DFT results

r2SCAN-L predicts that Al3InPAsSb2 (Amm2, No. 38) (on the lattice of Al3GaPAsSb2) has a theoretical bandgap of 0.87 eV.
PBEsol predicts that AuAl (P-6m2, No. 187) has a softest optical mode frequency at q = 0 (negative if unstable) of 188.4 1/cm.
HSE06 gives zinc silicate phase II a theoretical smallest direct gap of 4.808 eV. In the lab, Zn2SiO4 (willemite, R-3) shows a band gap of 5.4 eV.
BEEF-vdW gives Na2Li2Cl3Br (P4/mmm, No. 123) a V/N of 21.5 Å3/atom.
PBEsol predicts that Mg2CdZnTe4 (Amm2, No. 38) has a softest optical mode frequency at q = 0 (negative if unstable) of 28.71 1/cm, a mean clamped-ion dielectric constant of 7.101 and a static refractive index n(0) averaged over directions of 2.665.
r2SCAN predicts that Ga2AlP2N (Cm, No. 8) has an avg. NN distance at the N site (4 neighbors) of 2.013 Å.
vdW-DF-cx gives CaCu2Zn2B (P4/mmm, No. 123) a ΔEf of -0.08 eV/atom.
MACE-MPA-0 (machine-learned potential) gives Sr2PdPtP2 (Pc, No. 7) a softest optical mode frequency at q = 0 (negative if unstable) of 65.90 1/cm.